Computed values

Task: estimate the HSE06 hybrid DFT result for ZrPdAg2 [I4/mmm].
Answer: lowest ω_opt(Γ) (< 0 if imaginary) 104.7 cm^-1

Q: What does SevenNet-l3i5 (machine-learned potential) give for ordered Sn0.6Si0.4 [Imm2] (ε_[010] = -0.5%, uniaxial)?
A: The volume is 29.0 Å³ per atom.

Task: estimate the HSE06 hybrid DFT result for In3SnGe2Sb3 [R3].
Answer: average DOS within approximately ±0.4 eV of the Fermi level 0.316 states/eV per atom, ω_max(Γ) of the simulation cell 165.0 cm^-1 and mixing energy relative to InSnSb and InGeSb in the P3m1 structure 6.965 meV per atom

Task: estimate the mBEEF result for Ti3MoAl2 [P4/mmm].
Answer: ΔH_f -0.36 eV/atom